First-principles data

HSE predicts that the point defect Sn(Y) in cubic yttrium sesquioxide (charge -2, spin 1/2, on the Y site with 6 O at a mean 2.28 Å, about C3 symmetry, nucleus: Y with 6 O at 2.25 to 2.32 Å, 5.9 Å from the atom with the most spin, mean of 3 alike) (remark: this charge is never the stable one; the isotropic part lacks core polarization) has an isotropic ⁸⁹Y hyperfine coupling a of -0.71 MHz and an axial ⁸⁹Y hyperfine coupling b (A∥ = a + 2b) of -0.09 MHz.